DFT results

We ran PET-OMat-S (machine-learned potential) on O2PtS2Sr2 in Imm2, no. 44 (at p = 3 GPa) and found that its volume per atom is 18.5 Å^3/atom.
When ordered InP0.5Sb0.5 in P-4m2, no. 115 is calculated with DFT-LDA (remark: doubtful: it includes the strain energy of another functional's geometry), the formation energy is -0.07 eV atom⁻¹.
When AlAuGa2P4 in Pm, no. 6 is calculated with DFT (PBE), the volume per atom is 21.1 Å^3/atom.
We ran DFT (PBEsol) on ordered ZnSe0.25S0.75 in P-43m, no. 215 (at p = 15 GPa) and found that its cell length a is 5.173 Å, its D_calc is 5.238 g/cm^3, its average nearest-neighbor distance is 2.230 Å, its shortest S nearest-neighbour distance is 2.219 Å, its largest S–ligand distance in the first coordination shell is 2.219 Å and its (V − V_0)/V_0 is -13.46 %.
When rutile (titanium dioxide) is calculated with DFT-LDA, the lowest zone-center optical phonon frequency (negative if imaginary) is 110.3 1/cm.
When Fe5Co4Ni in R-3m (+0.75% biaxial strain in the (0001) plane) is calculated with DFT (PBEsol), the maximum spin magnetic moment on a single atom is 2.700 Bohr magnetons and the average in-plane stress (tensile positive) is 3.312 GPa.
We ran DFT-LDA on NiB in P63/mmc (on the lattice of RhB) and found that its total magnetic moment per atom is 0.00 Bohr magnetons per atom.
We ran DFT (PBEsol) on Co2GeWO7 in Cm (on the lattice of Co2SnWO7) and found that its total magnetic moment per atom is 0.55 Bohr magnetons per atom.